Calculated properties

Formula  Symmetry  Case  Theory  Result
GeTe  -  sheet  DFT-LDA  mean NN distance 2.697 angstrom; z<sub>max</sub> − z<sub>min</sub> of the atomic positions 3.015 angstrom; unit cell dimension a 4.137 angstrom; b-axis lattice constant 4.238 angstrom; average of the 5 shortest interatomic distances from the Ge site 2.926 angstrom
Mo1 S6 Ta2  -  two-dimensional crystal  DFT (PBEsol)  mean NN distance 2.423 angstrom; z<sub>max</sub> − z<sub>min</sub> of the atomic positions 3.163 angstrom; unit cell dimension a 3.246 angstrom; b-axis lattice constant 16.86 angstrom; average of the 6 shortest interatomic distances from the Ta site 2.446 angstrom
NiCu4  C2/m  +1% biaxial strain in the (100) plane, other dimensions held  DFT-LDA  mean NN distance 2.470 angstrom; shortest bond length from Ni to its first coordination sphere 2.467 angstrom; longest Ni bond length in the first coordination shell 2.501 angstrom
Ga5 Ge1 Pb2  #156  keeping the Sn<sub>2</sub>GeGa<sub>5</sub> lattice  r2SCAN meta-GGA  mean NN distance 2.752 angstrom; average distance from the Pb site to its first coordination shell 3.207 angstrom